| Compound | Symmetry | Method | Remark | Energy of mixing from Li2CdGeS4 and Li2ZnGeS4 in the I-42m structure [meV/atom] |
|---|---|---|---|---|
| orthorhombic Li$_4$ZnCdGe$_2$S$_8$ | Amm2 | r2SCANh | doubtful: it includes the strain energy of another functional's geometry | 5.579 |